crystal & space group & system & method & remark & surface energy [J/m²] \\
\hline
Ni$_{2}$CoVSi$_{5}$ (010) & Imm2 & d$_{slab}$ = 5.7 Å & DFT-LDA & doubtful: it includes the strain energy of another functional's geometry & 2.10 \\
CoIr$_{8}$ (100) & I4/mmm & d$_{slab}$ = 8.0 Å & r²SCAN+rVV10 & doubtful: it includes the strain energy of another functional's geometry & 3.44 \\
GaPtLa$_{2}$ (100) & P2$_{1}$/m & d$_{slab}$ = 17.1 Å & OFR2 & doubtful: it includes the strain energy of another functional's geometry & 0.94 \\
In$_{3}$RuY$_{3}$Ge$_{2}$ (10$\bar{1}$0) & P$\bar{6}$2m & d$_{slab}$ = 6.3 Å & DFT (PBEsol) & - & 1.22 \\
CoPSe (cobalt phosphoselenide) & P2$_{1}$/c & (100) facet, d$_{slab}$ = 11.1 Å & BEEF-vdW & doubtful: it includes the strain energy of another functional's geometry & 0.57 \\
CoV$_{2}$BaO$_{8}$ (11$\bar{2}$0) & P$\bar{3}$ & d$_{slab}$ = 7.7 Å & r²SCAN+rVV10 & doubtful: the cells may be in different spin or electronic states, so their differences needn't come from the stated change & 0.42 \\
CoYSi (100) & P4/nmm & d$_{slab}$ = 9.8 Å & PET-OMat-S (machine-learned potential) & - & 1.41 \\
NiMo$_{2}$W$_{3}$ (010) & Amm2 & d$_{slab}$ = 8.1 Å & r2SCAN meta-GGA & - & 3.33 \\